According to rev-vdW-DF2, the band of the antisymmetric deformation of CH3 bonded to O (6 modes per cell) at the reacting site after the step O-H* + Hf(OMe)4 → O-Hf(OMe)3* + MeOH on α-cristobalite SiO$_{2}$(101) surface with 4.9 single silanol groups per nm² (1.6 nm² surface cell) (remark: not checked against measurements; the product may have lower forms) has an out-of-plane IR intensity per cell of 8.5 km/mol.